According to GGA-PBE, As substituting for Se (As(Se)) in AgAlSSe in R3m, rhombohedral ((0001) biaxial strain ε_∥ = +3% (ordered-cell indexing), 1 of 7 sublattice sites) has a substitution energy E_sub of 0.8 eV.
At the GGA-PBEsol level, ordered InP₀.₅Sb₀.₅ in R3̄m, rhombohedral shows a N(E) within ~0.2 eV of E_F of 0.468 states/eV per atom and a mean Fermi velocity ⟨v_F⟩ of 8.113 10⁵ m/s.
According to GGA-PBEsol, Cl substituting for Te (Cl(Te)) in a sheet of HfSeTe (dopant: Cl, 8.33%) (remark: doubtful) has an electron work function of 4.8 eV.
At the GGA-PBE level, a neutral Pb vacancy (V(Pb)) in galena (PbS) in Fm3̄m, cubic (in the lead-rich limit, using a cell of 32 atoms) (remark: doubtful) shows a formation energy E_f of 2.5 eV.
According to GGA-PBEsol, Ti substituting for Si (Ti(Si)) in Ba₃SiO₅ in I4/mcm, tetragonal (substituted fraction x = 1/4) has a lattice constant a of 7.222 Å, a c-axis lattice parameter of 11.37 Å, an average bond length at the dopant site (4 nearest neighbors) of 1.801 Å and a relative variation of the volume per atom of 1.384 %.
At the GGA-PBE level, TaMoPt₄Si₆ in Pm, monoclinic shows a lattice constant a of 5.534 Å, a b of 3.551 Å and a c-axis lattice parameter of 9.297 Å.
According to GGA-PBE, O substituting for N (O(N)) (next to 3 Ti and 3 Zr) in ordered Zr₀.₅Ti₀.₅N in R3̄m, rhombohedral (substituted fraction x = 1/16) has a lattice constant a of 3.137 Å, a c-axis lattice parameter of 30.65 Å, an average bond length at the dopant site (6 nearest neighbors) of 2.293 Å and a relative variation of the volume per atom of 0.202 %.
According to PBE+D3, the (010) face of ordered Mg₀.₈Cd₀.₂O in Immm, orthorhombic (8.8 Å slab) has a VBM depth below vacuum of 4.9 eV.